scalar-relativistic CCSD(T) predicts that an isolated neutral Si–Te atom pair (lowest-energy state found, with respect to the isolated atoms) (remark: not checked against measurements) has an interaction energy (1.3 Å apart) of 37.08 eV, an interaction energy (1.4 Å apart) of 23.91 eV, an interaction energy (1.5 Å apart) of 14.45 eV, an interaction energy (1.6 Å apart) of 7.716 eV, an interaction energy (1.8 Å apart) of -0.128 eV and an interaction energy (2 Å apart) of -3.460 eV.

r²SCAN with HSE06 band edges predicts that a Li interstitial defect in GaInO4Zn [#160] (Δμ_i = 0 for all elements, relative to the elemental phases) (remark: a lower state may be missing; not checked against measurements) has a formation energy with Fermi level in mid gap of -2.14 eV and a most stable charge with Fermi level in mid gap of 1 e.